Simulation summary

intermetallic Ir2TaGa (P4/mmm) by r2SCAN => bulk modulus 274 GPa
Au2GeP2 (C2/m) by r2SCAN => bulk modulus 93 GPa
CaLaPd10 (Pmmm) by r2SCAN => bulk modulus 134 GPa
intermetallic TiPtCuZn (F-43m) by r2SCAN => bulk modulus 175 GPa